DFT results

GeSe, sheet / DFT-PBEsol / VBM depth below vacuum 4.52 eV
hafnium disulfide, free-standing 2D crystal / HSE06@PBE / VBM depth below vacuum 6.96 eV
(1 1 0)-oriented Al2PAs surface (space group Pmn2_1), 3.4 Å film / PW91 / VBM depth below vacuum 5.79 eV
NaYF4, (11-20) film, about 8 Å thick ({110} on the underlying cubic axes), with Sb for the outermost Y / DFT-PBEsol / VBM depth below vacuum 6.48 eV
Bi4SeTe5 (space group P2/m), free-standing 2D crystal, 2 layers / r2SCAN+D4 / VBM depth below vacuum 5.18 eV
α-PbO2-type GeO2 (space group Pbcn), (010) surface, 5.4 Å film / DFT-PBEsol / VBM depth below vacuum 7.75 eV
TiSnS4 (space group P2/m), free-standing 2D crystal, 1 layer / RPBE / VBM depth below vacuum 6.09 eV
CuPt-ordered GaAlAs2 (space group R3m), (11-20) surface, 8.0 Å film / DFT (LDA) / VBM depth below vacuum 5.31 eV
(1 1 1)-oriented c-silicon surface, 12.6 Å film, hydrogen-capped / SCAN / VBM depth below vacuum 4.95 eV
(1 0 0)-oriented GeSiO4 surface (space group P-42_1m), 6.5 Å film / HSE06@PBE / VBM depth below vacuum 9.87 eV
(1 0 0)-oriented o-hafnium oxide surface (space group Pca2_1), 5.3 Å film / PW91 / VBM depth below vacuum 7.17 eV
(1 1 0)-oriented beta-yttrium disilicate surface (space group C2/m), 10.8 Å film / DFT (r2SCAN) / VBM depth below vacuum 6.52 eV
PtSeTe (space group P3m1), free-standing 2D crystal, 1 layer / DFT (LDA) (remark: doubtful) / VBM depth below vacuum 4.95 eV
(0 0 1)-oriented B1 magnesium selenide surface, 5.4 Å film / DFT (LDA) / VBM depth below vacuum 5.75 eV
(11-20)-oriented Ga2PAs surface (space group P3m1), 5.9 Å film / DFT-PBE / VBM depth below vacuum 5.44 eV
InAlPAs (space group P3m1), (11-20) surface, 8.2 Å film / rev-vdW-DF2 / VBM depth below vacuum 5.44 eV